Computed values

| compound | case | theory | remark | quadrupole coupling C_Q of ¹⁷O [MHz] |
|---|---|---|---|---|
| amorphous In-Ga-Zn-O (In:Ga:Zn = 3:2:1) | O atom (bonded to 3 In at 2.04 to 2.14 Å), pristine, quenched model 8 | r2SCAN with semicore states | such values missed their lab check; a learned potential made the glass | 4.88 |
| amorphous gallium zinc oxide with an atomic Ga:Zn ratio of 5:1 | O atom (bonded to 3 Ga at 1.89 to 1.92 Å), pristine, quenched model 8 | LAK on r2SCAN geometries | such values missed their lab check; a learned potential made the glass | 5.43 |
| amorphous Ga-Zn oxide (Ga:Zn = 2:1) | O atom (bonded to 3 Ga; 3.39 Å from the defect) at interstitial H (charge -1; as H on metal; nearest metals Ga at 1.5 Å, Ga at 2.6 Å, Ga at 2.8 Å, Ga at 3.1 Å and Zn at 3.1 Å) | LAK on r2SCAN geometries | such values missed their lab check; a learned potential made the glass; usually not the lowest form at this charge; includes a lasting rearrangement of the glass | 4.69 |
| amorphous In-Ga-Zn-O (In:Ga:Zn = 1:3:2) | O atom (bonded to 2 In, 1 Ga and 1 Zn; to 1 In, 1 Ga and 1 Zn without the defect; 2.66 Å from the defect) at an O vacancy with one H 2.5 Å away (charge -1; as H on metal; the missing O was bonded to 2 In, 1 Ga and 1 Zn; the metals nearest to the vacant site are In at 1.8 Å, In at 1.9 Å, Ga at 2.3 Å, Zn at 2.5 Å and Zn at 3.7 Å) | LAK on r2SCAN geometries | such values missed their lab check; a learned potential made the glass; metals trap two of the electrons, and in HSE06 such forms are almost never as stable as charge +1 | -2.76 |